DFT results

| compound | symmetry | case | functional | remark | result |
|---|---|---|---|---|---|
| LaCuSe2 | P21/c | P-on-Se substitution (5-fold site), dopant: P, 6.25% | OFR2 | - | calculated width of the largest electronic gap close to E_F 0.942 eV; calculated occupied-unoccupied gap 0.000 eV |
| Sr2PdGa10 | I4/mmm | Ba-on-Sr substitution, 1/4 substitution | DFT (LDA) | doubtful: it includes the strain energy of another functional's geometry | energy of substitution -0.1 eV |
| CoPt2Cu4 | Immm | (100)-oriented surface, t_film = 6.7 Å | WC | - | net magnetic moment μ 0.3 μ_B/atom |
| Nb2Mo2O11 | R-3m | - | r²SCAN+D3(BJ) | - | formation energy from the elements -2.4 eV per atom |